Calculated properties

Formula; Symmetry; measured; Functional; Computed band gap [eV]
GaNbBr6; R-3, No. 148; -; r²SCAN+rVV10; 0.5
potassium vanadium trifluoride; I4/mcm, No. 140; -; r²SCAN+rVV10; 2.3
CaSiN2; P41212; CaSiN2 (orthorhombic, Pbca): optical gap = 4.16 eV (powder, diffuse reflection spectrum); HSE; 4.4
Ag2SrI4; R3m, No. 160; -; HSE; 2.5
K3YIr2O9; P-3m1, No. 164; -; HSE; 1.7
Ca3BiO3I3; P21/m; -; HSE; 4.7
Ba2TiPoO6; R3m; -; HSE06 with spin-orbit coupling; 3.0
cesium magnesium triiodide; Pm-3m, No. 221; CsMgI3 (CsNiCl3 type, P63/mmc): band gap = 4.8 eV (approximate value); r²SCAN; 1.9